DFT results

compound  symmetry  case  method  result  measured
FeIn2SiSe6  P21  -  r2SCAN+rVV10  energy of formation -0.53 eV per atom  -
Fe6CoRh2  I4/mmm  (219) surface  DFT-r2SCAN  surface energy 2.65 J/m²  -
ZrPt4Al  I4/mmm  -  DFT-r2SCAN  energy of formation -1.11 eV per atom  -
tungsten monoboride (WB)  I41/amd  -  DFT-r2SCAN  energy of formation 0.83 eV per atom  WB (α, tetragonal Bg α-MoB-type, I41/amd): formation enthalpy -63 kJ/mol, or -0.326 eV/atom (298 K)
Ga5Ge2Bi  Pm  -  DFT-r2SCAN  density 6.24 g/cm³; energy above competing phases 62 meV/atom; cohesive energy 2.97 eV/atom; states at Fermi level 0.15 per eV per atom  -
NbMoFeRu3ZnSn  P4/nmm  (101) surface  DFT-PBEsol  work function 4.47 eV  -
Mn4Rh3Pt  P4/mmm  -  DFT-r2SCAN  largest atomic moment 3.79 μB; magnetisation 0.00 T; size of the spin polarisation at Fermi level 0.00 %; lead of parallel spins over the best other order -14 meV per magnetic atom  -
Cu3NiO4  P-1  -  r2SCAN+U  largest atomic moment 1.64 μB; magnetisation 0.02 T  -
Cu3GeO4  C2/m  (110) surface  DFT-r2SCAN  surface energy 1.08 J/m²  -
PmP2O6Br  P21  -  r2SCAN+rVV10  volume 18.1 Å³ per atom  -
Fe2GeO5  Pmc21  -  DFT-HSE06  lead of parallel spins over the best other order -271 meV per magnetic atom  -
copper titanate (CuTiO3)  P-1  -  r2SCAN+U  energy of formation -2.26 eV per atom  -
Lu4Cu4Mn3FeSc4O20  P1  -  r2SCAN+U  energy of formation -2.83 eV per atom  -
MnIr2B  P-6m2  -  DFT-r2SCAN  calculated band gap 0.00 eV  -
MgZnO2  P3m1  -  AFQMC on cohesion (with the RPA's size correction)  cohesive energy by AFQMC 4.45 eV per atom; share of the cohesive energy that comes from correlation 34 %  -
Y2MnCo2Si5  C2/c  -  DFT-r2SCAN  gain of a spin spiral over the lowest collinear order 0.0 meV per magnetic atom; twist of the spin spiral 0 ° per nm; angle from collinear of the spiral's nearest spins that turn 0.00 °  -
ScZr2SiP2S12Cl  P-1  -  r2SCAN+rVV10  shear modulus 10 GPa; Young's modulus 26 GPa  -
Cr2Nb3O10  P42/mnm  -  r2SCAN+U  energy of formation -2.77 eV per atom  -
hexagonal GST-225  -  -  r2SCAN+D4  density 5.99 g/cm³; energy above competing phases 19 meV/atom; states at Fermi level 0.01 per eV per atom  density 6.441 g/cm³ (trigonal, X-ray density)
Au3SeF  P-1  -  r2SCAN+rVV10  net moment 0.00 μB per atom  -
RbBaNbO4  P212121  -  an optimally tuned hybrid (PBE-based, with a spin-orbit correction)  calculated excess of the least direct gap over the band gap, by the optimally tuned hybrid 0.00 eV  -
Mn3Ni2Be20Al5  C2  -  DFT-PBEsol  shear modulus 146.2 GPa; Young's modulus 332 GPa  -
GeV3OS4  P-1  -  r2SCAN+rVV10  density 4.14 g/cm³; energy above competing phases 79 meV/atom; cohesive energy 5.06 eV/atom; states at Fermi level 0.22 per eV per atom  -
Na2NiCoO4  C2/c  (10-1) surface  DFT-r2SCAN  ionization potential 4.18 eV  -